Simulation summary

Crystal & Theory & Result \\
\hline
Σ3 (110) twist boundary in copper with interstitial sulfur at position 1 & PET-MAD (a learned potential) & segregation energy per defect -0.433 eV; grain boundary energy (GBE) 0.512 J/m²; GB excess volume 0.856 Å \\
Cu Σ5(310) GB + C_i (site 1) + C_i (site 3) & PET-MAD (a learned potential, grain ang: 18, relaxed ang: 13) & segregation energy per defect -0.283 eV; grain boundary energy (GBE) 0.498 J/m²; GB excess volume 0.694 Å \\
W Σ3(112) grain boundary with S substituted at the loose site (4× supercell) & r2SCAN meta-GGA & segregation energy per defect -0.337 eV; GB excess volume 0.395 Å; RA product 1.257 fΩ m² \\
(10-13) grain boundary in ruthenium where C occupies void 2 and S replaces the host atom at the compressed site & r2SCAN (relaxing) & segregation energy per defect -0.539 eV; GB excess volume 0.943 Å; RA product 0.7738 fΩ m² \\
Σ5(310) boundary in copper modeled in a 2-fold cell with an interstitial oxygen impurity at site 1 & PET-MAD (a learned potential) & segregation energy per defect -0.838 eV; grain boundary energy (GBE) 0.617 J/m²; GB excess volume 0.402 Å \\
Mo Σ17(530) GB with interstitial O at site 2 & r2SCAN meta-GGA & segregation energy per defect -2.39 eV; grain boundary energy (GBE) 0.746 J/m²; GB excess volume 0.466 Å; RA product 1.071 fΩ m² \\
S-decorated (11-24) grain boundary of Ru (interstitial site no. 2) & PET-MAD (a learned potential) & segregation energy per defect -1.02 eV; grain boundary energy (GBE) 1.19 J/m²; GB excess volume 0.695 Å \\
Σ3(112) GB in Mo with interstitial C (site 2) and a vacancy at the compressed site, in a 2× supercell & PET-MAD (a learned potential) & segregation energy per defect -0.91 eV; GB excess volume 0.595 Å \\